Simulation summary

orthorhombic Cs2Zn3Cd5P2As4 (Fmm2)
functional: SevenNet-l3i5 (machine-learned potential)
remark: doubtful: the cell and its end members may not have kept one structure
mixing enthalpy with respect to P4/mmm CsZn4PAs2 and P4/mmm CsCd4PAs2: 20.47 meV atom⁻¹

Cs2Zn7CdP2As4 (Fmm2)
functional: WC
remark: doubtful: it includes the strain energy of another functional's geometry
mixing enthalpy with respect to P4/mmm CsZn4PAs2 and P4/mmm CsCd4PAs2: 10.04 meV atom⁻¹